GGA-PBE gives Ga1 In2 O6 Y1 [#146] a computed direct gap Eg,dir of 2.104 eV. When O2 Sn1 (P42/mnm) is measured, the band gap is 3.6 eV (n-type). r2SCAN0 gives O2 Sn1 [#137] a computed bandgap energy of 3.51 eV.